β-phase ZrF4(100) with a single added ZrF4 unit, reaction Zr* + 4 F* + 4 Ga(NMe2)3(g) → Zr(NMe2)4(g) + 4 GaF(NMe2)2(g) at the added Zr atom (originally bonded to 6 F), 1.54 nm² cell by HSE06-D3(BJ)//r²SCAN+rVV10 (remark: r2SCAN+rVV10 missed its lab check on which materials etch) -> energy of the overall reaction per atom removed 3.53 eV
bulk ZrF4 in C2/c, etch reaction ZrF4(s) + H2O(g) → ZrF3(OH)(g) + HF(g) by r²SCAN+rVV10 -> energy of the overall reaction per atom removed 3.12 eV
MgF2(110), reaction Mg* + 2 F* + 2 HI(g) → Mg vacancy + MgI2(g) + 2 HF(g) at a top Mg atom (originally bonded to 5 F), 1.58 nm² cell by RPBE//r²SCAN+rVV10 (remark: r2SCAN+rVV10 missed its lab check on which materials etch) -> energy of the overall reaction per atom removed 3.89 eV
α-AlF3(01-12) at its sixfold site, reaction Al* + 3 F* + 3 Sn(acac)2(g) → Al vacancy + Al(acac)3(g) + 3 SnF(acac)(g) at a top Al atom (originally bonded to 6 F), 1.92 nm² cell by r²SCAN+rVV10 (remark: this method missed its lab check on which materials etch) -> energy of the overall reaction per atom removed 3.86 eV
fluorinated (-111) surface of monoclinic ZrO2 with 18.0 F atoms per nm², reaction Zr* + 4 F* + 4 Si(CH3)3(OCH3)(g) → Zr vacancy + Zr(OCH3)4(g) + 4 SiF(CH3)3(g) at a top Zr atom (originally bonded to 6 F; already out on the surface, 6.4 Å from its lattice site), in a rebuilt form of the surface, 1.33 nm² cell by ωB97M-V//r²SCAN+rVV10 (remark: r2SCAN+rVV10 missed its lab check on which materials etch; the surface has many rebuilt forms, and lower ones may exist; the surface is metastable, as it has a lower form) -> energy of the overall reaction per atom removed 2.31 eV
glassy GaF3, reaction Ga* + 3 F* + 2 C2H6(g) → Ga vacancy + GaF(C2H5)2(g) + 2 HF(g) at a top Ga atom (originally bonded to 5 F), 1.39 nm² cell by RPBE//r²SCAN+rVV10 (remark: r2SCAN+rVV10 missed its lab check on which materials etch; one site of one small amorphous model) -> energy of the overall reaction per atom removed 3.38 eV
fivefold site on the (100) surface of ScF3, reaction Sc* + 3 F* + 2 PEt3(g) → Sc vacancy + ScF3(PEt3)2(g) at a top Sc atom (originally bonded to 5 F), 1.62 nm² cell by RPBE//r²SCAN+rVV10 (remark: not checked against measurements; includes a rearrangement of the surface; the vacancy's form may be peculiar to r2SCAN+rVV10) -> energy of the overall reaction per atom removed 3.08 eV
solid SnF4 in I4/mmm, etch reaction SnF4(s) + DME(g) → SnF4(DME)(g) (DME = 1,2-dimethoxyethane) by ωB97M-V//r²SCAN+rVV10 (remark: only r2SCAN+rVV10 has a lab check's verdict) -> energy of the overall reaction per atom removed 0.36 eV
fluorinated anatase TiO2(101), with 10.3 F per nm², reaction Ti* + 4 F* + SiH4(g) → Ti vacancy + TiHF3(g) + SiH3F(g) at a top Ti atom (originally bonded to 4 O and 2 F), 1.16 nm² cell by ωB97M-V//r²SCAN+rVV10 (remark: r2SCAN+rVV10 missed its lab check on which materials etch) -> energy of the overall reaction per atom removed 4.27 eV
β-PbF2(111), reaction Pb* + 2 F* + 2 SiH4(g) → Pb vacancy + PbH2(g) + 2 SiH3F(g) at a top Pb atom (originally bonded to 7 F), 1.35 nm² cell by ωB97M-V//r²SCAN+rVV10 (remark: r2SCAN+rVV10 missed its lab check on which materials etch; may include a rearrangement of the surface; the vacancy's form may be peculiar to r2SCAN+rVV10) -> energy of the overall reaction per atom removed 2.59 eV
solid LaCl3 in P63/m, etch reaction LaCl3(s) + Htfac(g) → LaCl2(tfac)(g) + HCl(g) (tfac = trifluoroacetylacetonate) by HSE06-D3(BJ)//r²SCAN+rVV10 (remark: only r2SCAN+rVV10 has a lab check's verdict) -> energy of the overall reaction per atom removed 3.10 eV
SnO2(110) (rutile, fluorinated, F coverage 9.3 nm⁻²), reaction Sn* + 4 F* + CF3COOH(g) → Sn vacancy + SnF3(CF3COO)(g) + HF(g) at a top Sn atom (originally bonded to 5 O and 1 F), 1.29 nm² cell by HSE06-D3(BJ)//r²SCAN+rVV10 (remark: r2SCAN+rVV10 missed its lab check on which materials etch; sensitive to the slab's thickness) -> energy of the overall reaction per atom removed 5.72 eV
fluorinated bixbyite Y2O3(111), with 3.1 F per nm², reaction Y* + 3 F* + 3 Si(CH3)3(OCH3)(g) → Y vacancy + Y(OCH3)3(g) + 3 SiF(CH3)3(g) at a top Y atom (originally bonded to 3 O and 3 F), 1.94 nm² cell by r²SCAN+rVV10 (remark: this method missed its lab check on which materials etch) -> energy of the overall reaction per atom removed 8.87 eV
solid CuCl in F-43m, etch reaction CuCl(s) + C2H6(g) → Cu(C2H5)(g) + HCl(g) by ωB97M-V//r²SCAN+rVV10 (remark: only r2SCAN+rVV10 has a lab check's verdict) -> energy of the overall reaction per atom removed 3.99 eV